Relaxed structures from a DFT study of Mn substituting for Ni at the (111) twin boundary in MnP-type NiSi

They can include metastable forms and reference structures, such as a clean host or a free molecule. Learned potentials proposed many of the starting structures, and made any amorphous part.

A slab (120 Ni and 120 Si atoms), relaxed in r2SCAN with the first 42 atoms held:
240
Lattice="10.3848 6.2326 0 -7.9396 6.2326 0 0 0 37.08" pbc="T T F"
Si -6.46 6.604 17.323
Si -0.352 6.603 17.323
Si 5.756 6.603 17.323
Ni -4.723 5.061 17.432
Ni 1.385 5.062 17.432
Ni 7.494 5.061 17.432
Si -2.501 4.282 17.643
Si 3.607 4.282 17.643
Si 1.776 10.515 17.643
Ni 2.162 2.571 17.686
Si -0.055 3.265 17.675
Ni 0.33 8.804 17.686
Ni 6.438 8.804 17.686
Si -1.886 9.498 17.675
Si 4.222 9.498 17.675
Si -4.05 7.264 17.844
Si 2.059 7.263 17.844
Si 8.167 7.263 17.844
Ni 0.085 1.333 18.978
Ni -0.811 5.036 18.977
Ni 5.298 5.035 18.977
Ni -1.746 7.565 18.978
Ni 4.362 7.565 18.978
Ni 3.466 11.268 18.977
Si -4.04 7.27 20.108
Si 2.068 7.269 20.108
Si 8.176 7.269 20.108
Ni 2.168 2.575 20.275
Si -0.048 3.268 20.272
Si -2.494 4.283 20.309
Si 3.614 4.283 20.309
Ni 0.337 8.808 20.275
Ni 6.445 8.808 20.275
Si -1.879 9.5 20.272
Si 4.229 9.5 20.272
Si 1.783 10.516 20.309
Ni -4.713 5.064 20.511
Ni 1.395 5.064 20.511
Ni 7.504 5.064 20.511
Si -6.449 6.605 20.629
Si -0.341 6.605 20.629
Si 5.767 6.605 20.629
Ni -1.009 0.982 6.475
Ni -2.841 7.398 6.549
Ni 3.316 7.269 6.564
Ni -1.706 4.921 6.853
Ni 2.58 11.161 6.871
Si 0.482 5.247 7.196
Si -5.624 5.274 7.203
Si 6.634 5.237 7.269
Si -1.802 2.812 7.446
Si 0.684 1.875 7.514
Si -1.087 8.183 7.534
Si 4.991 8.23 7.538
Si 2.484 9.06 7.505
Si 4.256 2.949 7.586
Ni 2.095 3.599 7.626
Ni -3.938 3.684 7.606
Ni 0.335 9.899 7.62
Ni 7.118 7.38 7.824
Ni 1.064 7.347 7.887
Ni -5.078 7.395 7.891
Si 2.815 5.701 7.977
Si -3.348 5.866 8.03
Si 8.893 5.852 8.1
Ni 5.021 6.198 8.681
Ni -7.143 6.206 8.842
Ni -1.042 6.228 8.798
Ni -0.164 3.69 8.908
Ni 5.981 3.726 8.939
Ni 4.152 9.964 8.941
Si -4.002 4.047 9.789
Si 2.09 4.016 9.791
Si 0.277 10.263 9.811
Ni -2.268 2.527 9.904
Ni 2.03 8.759 9.933
Ni 3.866 2.533 9.957
Si 0 1.757 10.123
Si -5.469 6.999 10.127
Si 0.635 6.979 10.114
Si 6.727 6.963 10.06
Si -1.811 7.99 10.116
Si 4.281 7.977 10.085
Ni -3.227 6.225 10.315
Ni 2.869 6.212 10.271
Ni 8.99 6.217 10.356
Si -1.513 4.67 10.472
Si 4.603 4.698 10.456
Si 2.762 10.892 10.503
Ni -5.389 4.998 11.276
Ni 0.716 4.984 11.281
Ni 6.829 4.996 11.289
Ni 1.693 2.504 11.54
Ni -0.133 8.73 11.539
Ni 5.966 8.724 11.503
Si -2.165 2.804 12.196
Si 3.955 2.826 12.224
Si 2.123 9.048 12.22
Ni -2.274 7.528 12.441
Ni 3.836 7.519 12.425
Ni -0.44 1.292 12.452
Si -3.675 5.759 12.604
Si 2.436 5.757 12.585
Si 8.541 5.761 12.624
Si -6.132 6.748 12.675
Si -0.028 6.738 12.665
Si 6.085 6.751 12.659
Ni -1.433 4.978 12.782
Ni 4.682 4.993 12.78
Ni 2.851 11.216 12.8
Si 0.276 3.451 13.029
Si -1.549 9.689 13.03
Si 4.566 9.681 13.011
Ni -3.559 3.756 13.731
Ni 2.547 3.764 13.737
Ni 0.717 9.99 13.743
Ni -4.407 7.507 13.994
Ni 1.698 7.504 13.984
Ni 7.804 7.51 13.99
Si -0.323 1.559 14.737
Si -2.152 7.791 14.732
Si 3.952 7.788 14.723
Ni -6.543 6.265 14.981
Ni -0.436 6.263 14.978
Ni 5.671 6.268 14.976
Si -1.846 4.518 15.081
Si 4.266 4.521 15.08
Si 2.432 10.752 15.09
Si -4.31 5.5 15.169
Si 1.8 5.505 15.17
Si 7.906 5.507 15.175
Ni 0.404 3.724 15.31
Ni -1.424 9.954 15.313
Ni 4.679 9.953 15.3
Si 2.116 2.203 15.48
Si 0.287 8.43 15.479
Si 6.391 8.435 15.479
Ni -1.718 2.548 16.221
Ni -3.549 8.782 16.218
Ni 2.561 8.779 16.218
Ni -2.575 6.266 16.492
Ni 3.536 6.267 16.494
Ni 9.645 6.268 16.5
Ni -2.56 6.27 21.45
Ni 3.546 6.269 21.453
Ni 9.656 6.271 21.451
Ni -1.708 2.55 21.735
Ni -3.539 8.784 21.733
Ni 2.569 8.784 21.734
Si 2.128 2.203 22.479
Si 0.295 8.433 22.476
Si 6.404 8.433 22.477
Ni 0.416 3.721 22.639
Ni -1.415 9.955 22.635
Ni 4.695 9.956 22.632
Si -4.3 5.51 22.773
Si 1.808 5.504 22.777
Si 7.917 5.507 22.773
Si -1.834 4.522 22.867
Si 4.273 4.521 22.872
Si 2.445 10.758 22.867
Ni -6.535 6.269 22.979
Ni -0.427 6.266 22.977
Ni 5.681 6.265 22.976
Si -0.314 1.559 23.221
Si -2.144 7.794 23.217
Si 3.966 7.793 23.214
Ni -4.399 7.509 23.964
Ni 1.712 7.506 23.96
Ni 7.816 7.505 23.964
Ni -3.553 3.765 24.211
Ni 2.557 3.762 24.22
Ni 0.727 9.996 24.206
Si 0.298 3.451 24.93
Si -1.538 9.686 24.922
Si 4.567 9.687 24.917
Ni -1.415 4.989 25.163
Ni 4.687 4.983 25.172
Ni 2.858 11.224 25.167
Si -3.659 5.763 25.342
Si -6.117 6.748 25.296
Si -0.007 6.745 25.287
Si 6.095 6.742 25.289
Si 2.447 5.761 25.351
Si 8.55 5.755 25.351
Ni -0.43 1.288 25.514
Ni -2.255 7.526 25.505
Ni 3.85 7.527 25.502
Si -2.145 2.819 25.722
Si 3.957 2.81 25.744
Si 2.128 9.052 25.726
Ni 1.702 2.5 26.444
Ni -0.127 8.736 26.423
Ni 5.981 8.735 26.421
Ni -5.369 4.984 26.654
Ni 0.741 4.986 26.671
Ni 6.836 4.982 26.667
Si -1.51 4.673 27.468
Si 4.597 4.676 27.481
Si 2.766 10.927 27.475
Ni -3.217 6.217 27.623
Ni 2.882 6.218 27.639
Ni 8.987 6.216 27.64
Si 0.025 1.723 27.835
Si 0.623 6.975 27.845
Si -1.814 7.979 27.828
Si 4.296 7.975 27.815
Si -5.479 6.952 27.872
Si 6.739 6.964 27.851
Ni -2.246 2.505 27.988
Ni 3.86 2.506 28.022
Ni 2.018 8.753 27.993
Si -3.961 4.054 28.16
Si 2.15 4.056 28.184
Si 0.292 10.287 28.172
Ni -0.097 3.716 28.939
Ni 4.172 9.959 28.933
Ni 5.988 3.711 28.991
Ni -1.064 6.182 29.212
Ni 5.041 6.247 29.192
Ni -7.195 6.203 29.258
Si -3.217 5.878 29.996
Si 2.868 5.934 30.029
Si 8.964 5.852 30.021
Ni -5.093 7.329 30.108
Ni 7.142 7.341 30.083
Ni 1.029 7.352 30.08
Si -1.743 2.731 30.345
Ni -3.881 3.61 30.324
Si 2.529 8.983 30.346
Ni 0.383 9.835 30.32
Si 0.635 1.984 30.39
Ni 2.22 3.619 30.356
Si -1.177 8.165 30.375
Si 4.912 8.226 30.388
Si -3.545 8.853 30.462
Si -5.507 5.183 30.599
Si 0.588 5.203 30.584
Si 6.677 5.205 30.719
Ni 4.502 4.733 31.008

A slab (1 Mn, 119 Ni and 120 Si atoms, net moment 3.4 μB), relaxed in r2SCAN with the first 42 atoms held:
240
Lattice="10.3848 6.2326 0 -7.9396 6.2326 0 0 0 37.08" pbc="T T F"
Si -6.46 6.604 17.323
Si -0.352 6.603 17.323
Si 5.756 6.603 17.323
Ni -4.723 5.061 17.432
Ni 1.385 5.062 17.432
Ni 7.494 5.061 17.432
Si -2.501 4.282 17.643
Si 3.607 4.282 17.643
Si 1.776 10.515 17.643
Ni 2.162 2.571 17.686
Si -0.055 3.265 17.675
Ni 0.33 8.804 17.686
Ni 6.438 8.804 17.686
Si -1.886 9.498 17.675
Si 4.222 9.498 17.675
Si -4.05 7.264 17.844
Si 2.059 7.263 17.844
Si 8.167 7.263 17.844
Ni 0.085 1.333 18.978
Ni -0.811 5.036 18.977
Ni 5.298 5.035 18.977
Ni -1.746 7.565 18.978
Ni 4.362 7.565 18.978
Ni 3.466 11.268 18.977
Si -4.04 7.27 20.108
Si 2.068 7.269 20.108
Si 8.176 7.269 20.108
Ni 2.168 2.575 20.275
Si -0.048 3.268 20.272
Si -2.494 4.283 20.309
Si 3.614 4.283 20.309
Ni 0.337 8.808 20.275
Ni 6.445 8.808 20.275
Si -1.879 9.5 20.272
Si 4.229 9.5 20.272
Si 1.783 10.516 20.309
Ni -4.713 5.064 20.511
Ni 1.395 5.064 20.511
Ni 7.504 5.064 20.511
Si -6.449 6.605 20.629
Si -0.341 6.605 20.629
Si 5.767 6.605 20.629
Ni -0.96 1 6.497
Ni -2.792 7.232 6.498
Ni 3.316 7.232 6.498
Ni -1.702 4.899 6.86
Ni 4.406 4.899 6.86
Ni 2.575 11.132 6.86
Si -5.631 5.254 7.184
Si 0.477 5.254 7.185
Si 6.585 5.254 7.184
Si 0.716 1.933 7.529
Si -1.792 2.802 7.473
Si 4.316 2.802 7.473
Si -1.115 8.166 7.529
Si 4.993 8.165 7.529
Si 2.484 9.035 7.473
Ni -3.952 3.649 7.609
Ni 2.156 3.649 7.609
Ni 0.325 9.882 7.609
Ni -5.075 7.37 7.869
Ni 1.033 7.37 7.869
Ni 7.141 7.37 7.868
Si -3.356 5.817 8.052
Si 2.752 5.817 8.052
Si 8.86 5.817 8.052
Ni -7.153 6.217 8.806
Ni -1.045 6.217 8.806
Ni 5.063 6.217 8.806
Ni -0.14 3.712 8.914
Ni 5.968 3.712 8.914
Ni 4.136 9.945 8.914
Si -4.019 4.027 9.793
Si 2.089 4.027 9.793
Si 0.258 10.26 9.793
Ni -2.257 2.536 9.916
Ni 3.851 2.537 9.916
Ni 2.019 8.769 9.916
Si 0.002 1.758 10.109
Si -5.479 6.99 10.11
Si 0.63 6.989 10.11
Si 6.738 6.989 10.11
Si -1.83 7.99 10.109
Si 4.278 7.99 10.109
Ni -3.239 6.22 10.315
Ni 2.869 6.22 10.315
Ni 8.977 6.22 10.315
Si -1.515 4.673 10.481
Si 4.593 4.673 10.481
Si 2.761 10.905 10.481
Ni -5.392 4.996 11.281
Ni 0.716 4.996 11.281
Ni 6.824 4.996 11.281
Ni 1.69 2.501 11.529
Ni -0.141 8.733 11.529
Ni 5.967 8.733 11.529
Si -2.16 2.815 12.207
Si 3.948 2.815 12.206
Si 2.117 9.047 12.206
Ni -0.445 1.293 12.439
Ni -2.276 7.525 12.439
Ni 3.832 7.525 12.439
Si -3.676 5.759 12.604
Si 2.433 5.759 12.604
Si 8.541 5.759 12.604
Si -6.137 6.748 12.669
Si -0.029 6.748 12.669
Si 6.079 6.748 12.669
Ni -1.428 4.984 12.791
Ni 4.68 4.984 12.791
Ni 2.849 11.216 12.79
Si 0.28 3.453 13.023
Si -1.551 9.686 13.023
Si 4.557 9.685 13.023
Ni -3.561 3.759 13.736
Ni 2.548 3.759 13.736
Ni 0.716 9.991 13.736
Ni -4.41 7.508 13.989
Ni 1.698 7.508 13.99
Ni 7.806 7.508 13.989
Si -0.323 1.558 14.73
Si -2.154 7.79 14.73
Si 3.954 7.79 14.73
Ni -6.544 6.265 14.98
Ni -0.436 6.265 14.98
Ni 5.672 6.264 14.98
Si -1.845 4.519 15.084
Si 4.263 4.519 15.084
Si 2.432 10.751 15.084
Si -4.31 5.504 15.171
Si 1.798 5.504 15.171
Si 7.907 5.504 15.171
Ni 0.403 3.722 15.307
Ni -1.428 9.955 15.307
Ni 4.68 9.954 15.307
Si 2.115 2.201 15.48
Si 0.284 8.434 15.48
Si 6.392 8.434 15.48
Ni -1.718 2.548 16.219
Ni -3.549 8.78 16.219
Ni 2.559 8.78 16.219
Ni -2.574 6.267 16.495
Ni 3.534 6.267 16.495
Ni 9.643 6.267 16.495
Ni -2.56 6.27 21.449
Ni 3.547 6.266 21.452
Ni 9.656 6.271 21.45
Ni -1.707 2.551 21.735
Ni -3.54 8.784 21.736
Ni 2.568 8.785 21.732
Si 2.131 2.2 22.481
Si 0.292 8.434 22.473
Si 6.404 8.434 22.477
Ni 0.419 3.719 22.635
Ni -1.418 9.955 22.637
Ni 4.696 9.958 22.633
Si -4.298 5.513 22.776
Si 1.809 5.499 22.772
Si 7.914 5.507 22.77
Si -1.832 4.523 22.869
Si 4.274 4.52 22.88
Si 2.445 10.758 22.867
Ni -6.533 6.268 22.98
Ni -0.426 6.265 22.974
Ni 5.678 6.265 22.978
Si -0.311 1.56 23.22
Si -2.143 7.791 23.216
Si 3.967 7.796 23.21
Ni 1.711 7.506 23.95
Ni -4.397 7.509 23.975
Ni 7.817 7.505 23.961
Ni -3.549 3.764 24.211
Ni 2.561 3.755 24.226
Ni 0.722 9.995 24.206
Si 0.3 3.446 24.926
Si -1.545 9.683 24.924
Si 4.576 9.686 24.92
Ni -1.413 4.986 25.171
Ni 4.686 4.984 25.188
Ni 2.864 11.226 25.162
Si -3.657 5.76 25.346
Si 2.442 5.762 25.321
Si 8.556 5.757 25.338
Si -0.009 6.749 25.281
Si 6.101 6.738 25.29
Si -6.114 6.752 25.301
Ni -0.423 1.29 25.51
Ni -2.253 7.523 25.505
Ni 3.855 7.526 25.495
Si -2.147 2.814 25.721
Si 2.13 9.051 25.707
Si 3.957 2.807 25.776
Ni -0.129 8.739 26.429
Ni 5.984 8.726 26.429
Ni 1.708 2.508 26.455
Ni -5.365 4.981 26.664
Ni 0.742 4.98 26.652
Ni 6.849 4.979 26.664
Si -1.499 4.669 27.479
Si 4.603 4.669 27.495
Si 2.771 10.915 27.463
Ni -3.212 6.211 27.624
Ni 2.901 6.22 27.573
Ni 8.998 6.215 27.615
Si 0.034 1.723 27.841
Si 0.639 6.96 27.834
Si -1.818 7.974 27.822
Si 4.308 7.956 27.82
Si 6.736 6.95 27.869
Si -5.474 6.965 27.865
Ni -2.248 2.496 27.984
Ni 2.035 8.738 27.964
Ni 3.84 2.534 28.089
Si -3.959 4.047 28.168
Si 2.122 4.102 28.226
Si 0.325 10.289 28.169
Ni 4.167 9.939 28.934
Ni -0.1 3.7 28.974
Ni 6.019 3.712 28.955
Ni -7.177 6.175 29.236
Ni -1.065 6.194 29.211
Ni 5.022 6.188 29.249
Si -3.205 5.837 29.998
Si 8.993 5.908 30.001
Si 2.842 6.081 29.966
Ni -5.066 7.284 30.095
Ni 0.986 7.424 30.07
Ni 7.122 7.354 30.096
Si -1.77 2.753 30.342
Ni -3.907 3.594 30.333
Si 2.519 9.008 30.343
Ni 0.384 9.882 30.34
Si 0.615 1.917 30.379
Si -1.146 8.2 30.392
Si 4.883 8.2 30.385
Si -3.427 8.716 30.458
Mn 2.382 3.655 30.616
Si -5.519 5.163 30.615
Si 6.708 5.21 30.601
Si 0.58 5.267 30.579

A slab (1 Mn, 119 Ni and 120 Si atoms, net moment 2.7 μB), relaxed in r2SCAN with the first 42 atoms held:
240
Lattice="10.3848 6.2326 0 -7.9396 6.2326 0 0 0 37.08" pbc="T T F"
Si -6.46 6.604 17.323
Si -0.352 6.603 17.323
Si 5.756 6.603 17.323
Ni -4.723 5.061 17.432
Ni 1.385 5.062 17.432
Ni 7.494 5.061 17.432
Si -2.501 4.282 17.643
Si 3.607 4.282 17.643
Si 1.776 10.515 17.643
Ni 2.162 2.571 17.686
Si -0.055 3.265 17.675
Ni 0.33 8.804 17.686
Ni 6.438 8.804 17.686
Si -1.886 9.498 17.675
Si 4.222 9.498 17.675
Si -4.05 7.264 17.844
Si 2.059 7.263 17.844
Si 8.167 7.263 17.844
Ni 0.085 1.333 18.978
Ni -0.811 5.036 18.977
Ni 5.298 5.035 18.977
Ni -1.746 7.565 18.978
Ni 4.362 7.565 18.978
Ni 3.466 11.268 18.977
Si -4.04 7.27 20.108
Si 2.068 7.269 20.108
Si 8.176 7.269 20.108
Ni 2.168 2.575 20.275
Si -0.048 3.268 20.272
Si -2.494 4.283 20.309
Si 3.614 4.283 20.309
Ni 0.337 8.808 20.275
Ni 6.445 8.808 20.275
Si -1.879 9.5 20.272
Si 4.229 9.5 20.272
Si 1.783 10.516 20.309
Ni -4.713 5.064 20.511
Ni 1.395 5.064 20.511
Ni 7.504 5.064 20.511
Si -6.449 6.605 20.629
Si -0.341 6.605 20.629
Si 5.767 6.605 20.629
Ni -0.971 0.998 6.485
Ni 3.287 7.215 6.476
Ni -2.734 7.234 6.556
Ni -1.717 4.853 6.826
Ni 4.409 4.913 6.851
Ni 2.544 11.134 6.856
Si -5.668 5.239 7.143
Si 0.516 5.202 7.11
Si 6.589 5.26 7.187
Si 0.709 1.93 7.518
Si -1.796 2.781 7.498
Si 4.334 2.811 7.479
Si 4.97 8.139 7.512
Si 2.483 9.03 7.458
Ni -3.975 3.615 7.585
Ni 2.169 3.638 7.595
Si -1.1 8.246 7.574
Ni 0.346 9.917 7.618
Ni -5.085 7.37 7.838
Ni 1.038 7.352 7.846
Ni 7.127 7.37 7.877
Si -3.447 5.773 7.993
Si 2.753 5.813 8.053
Si 8.86 5.847 8.072
Mn -1.102 6.175 8.696
Ni -7.151 6.208 8.798
Ni 5.056 6.218 8.812
Ni -0.136 3.684 8.912
Ni 5.97 3.762 8.946
Ni 4.126 9.934 8.9
Si -4.021 3.996 9.776
Si 2.084 4.032 9.784
Si 0.262 10.272 9.807
Ni -2.255 2.513 9.932
Ni 3.848 2.544 9.915
Ni 2.015 8.771 9.911
Si 0.012 1.742 10.106
Si -5.471 6.988 10.09
Si 0.606 7.013 10.097
Si 6.733 6.979 10.117
Si -1.829 7.998 10.096
Si 4.271 7.991 10.107
Ni -3.241 6.192 10.277
Ni 2.856 6.224 10.311
Ni 8.983 6.217 10.335
Si -1.518 4.639 10.504
Si 4.581 4.684 10.496
Si 2.771 10.903 10.477
Ni -5.379 4.996 11.266
Ni 0.701 5.01 11.258
Ni 6.822 5 11.293
Ni 1.693 2.502 11.519
Ni -0.143 8.749 11.539
Ni 5.964 8.729 11.531
Si -2.16 2.813 12.217
Si 3.944 2.816 12.206
Si 2.113 9.046 12.205
Ni -0.442 1.292 12.442
Ni -2.278 7.528 12.429
Ni 3.827 7.523 12.437
Si -3.67 5.758 12.589
Si 2.421 5.758 12.596
Si 8.539 5.76 12.615
Si -6.134 6.748 12.662
Si 6.075 6.748 12.677
Si -0.031 6.754 12.668
Ni -1.425 4.983 12.803
Ni 4.675 4.983 12.797
Ni 2.85 11.219 12.784
Si 0.288 3.458 13.016
Si -1.555 9.688 13.029
Si 4.556 9.688 13.017
Ni -3.565 3.76 13.736
Ni 2.546 3.759 13.737
Ni 0.717 9.992 13.742
Ni -4.409 7.506 13.986
Ni 1.698 7.507 13.991
Ni 7.806 7.509 13.996
Si -0.321 1.56 14.73
Si -2.156 7.787 14.726
Si 3.954 7.789 14.728
Ni -6.545 6.266 14.977
Ni -0.436 6.264 14.981
Ni 5.672 6.264 14.983
Si -1.847 4.518 15.086
Si 4.262 4.518 15.088
Si 2.434 10.752 15.083
Si -4.311 5.504 15.166
Si 1.799 5.505 15.17
Si 7.907 5.503 15.174
Ni 0.404 3.723 15.304
Ni -1.427 9.952 15.309
Ni 4.68 9.954 15.303
Si 2.117 2.202 15.478
Si 0.284 8.431 15.48
Si 6.391 8.435 15.481
Ni -1.716 2.548 16.22
Ni -3.548 8.779 16.219
Ni 2.56 8.781 16.218
Ni -2.576 6.267 16.493
Ni 3.534 6.267 16.495
Ni 9.644 6.267 16.496
Ni -2.56 6.27 21.451
Ni 3.548 6.27 21.451
Ni 9.656 6.27 21.451
Ni -1.707 2.551 21.734
Ni -3.539 8.784 21.734
Ni 2.57 8.784 21.734
Si 2.128 2.2 22.477
Si 0.296 8.432 22.477
Si 6.404 8.432 22.477
Ni 0.418 3.721 22.634
Ni -1.413 9.954 22.634
Ni 4.695 9.954 22.634
Si -4.299 5.506 22.773
Si 1.809 5.506 22.773
Si 7.917 5.506 22.773
Si -1.832 4.523 22.87
Si 4.276 4.523 22.87
Si 2.445 10.756 22.87
Ni -6.534 6.266 22.979
Ni -0.426 6.266 22.979
Ni 5.682 6.266 22.979
Si -0.311 1.56 23.217
Si -2.142 7.793 23.217
Si 3.966 7.793 23.217
Ni -4.397 7.505 23.961
Ni 1.711 7.505 23.961
Ni 7.819 7.505 23.961
Ni -3.55 3.761 24.21
Ni 2.558 3.761 24.211
Ni 0.727 9.994 24.21
Si 0.297 3.451 24.923
Si -1.534 9.683 24.923
Si 4.574 9.683 24.923
Ni -1.416 4.989 25.171
Ni 4.692 4.989 25.171
Ni 2.86 11.221 25.171
Si -3.661 5.759 25.341
Si 2.448 5.759 25.341
Si 8.556 5.759 25.341
Si -6.113 6.743 25.293
Si -0.004 6.742 25.293
Si 6.104 6.742 25.293
Ni -0.422 1.291 25.507
Ni -2.254 7.523 25.507
Ni 3.854 7.523 25.507
Si -2.145 2.816 25.722
Si 3.963 2.816 25.722
Si 2.132 9.049 25.722
Ni 1.708 2.498 26.433
Ni -0.123 8.731 26.433
Ni 5.985 8.731 26.433
Ni -5.367 4.978 26.662
Ni 0.741 4.978 26.662
Ni 6.849 4.978 26.662
Si -1.503 4.681 27.48
Si 4.604 4.681 27.48
Si 2.773 10.914 27.48
Ni -3.214 6.213 27.618
Ni 2.894 6.213 27.619
Ni 9.003 6.213 27.618
Si 0.032 1.729 27.831
Si -1.799 7.962 27.831
Si 4.309 7.962 27.831
Si -5.475 6.952 27.867
Si 0.633 6.952 27.867
Si 6.741 6.952 27.866
Ni -2.242 2.5 27.985
Ni 3.866 2.5 27.985
Ni 2.034 8.732 27.985
Si -3.955 4.055 28.172
Si 2.153 4.055 28.172
Si 0.322 10.287 28.172
Ni -0.107 3.716 28.951
Ni 6.001 3.716 28.951
Ni 4.169 9.948 28.951
Ni -7.186 6.203 29.249
Ni -1.079 6.203 29.25
Ni 5.03 6.203 29.249
Si -3.224 5.886 30.005
Si 2.885 5.888 30.007
Si 8.993 5.887 30.006
Ni -5.085 7.358 30.093
Ni 1.023 7.358 30.093
Ni 7.131 7.358 30.093
Si -1.765 2.759 30.346
Si 4.343 2.76 30.346
Ni -3.908 3.616 30.337
Ni 2.201 3.616 30.337
Si 2.511 8.992 30.346
Ni 0.37 9.849 30.337
Si 0.618 1.974 30.392
Si -1.213 8.208 30.392
Si 4.894 8.206 30.392
Si -5.508 5.21 30.598
Si 0.601 5.211 30.597
Si 6.709 5.211 30.597
